Ge5Si (space group I-4m2) by PBE0@PBE -> calculated lowest direct bandgap 1.243 eV
wurtzite GaN by PBE0@PBE -> calculated lowest direct bandgap 3.596 eV; vs experiment: band gap = 3.39 eV (bulk)
ZnTe (space group F-43m), (1 1 0)-oriented surface, d_slab = 10.7 Å by PBE -> calculated lowest direct bandgap 1.843 eV; vs experiment: bulk ZnTe (sphalerite, F-43m): band gap = 2.2 eV
Ga2AlSbAs2 (space group Imm2), (0 1 0)-oriented surface, d_slab = 18.8 Å by GLLB-SC -> calculated lowest direct bandgap 1.084 eV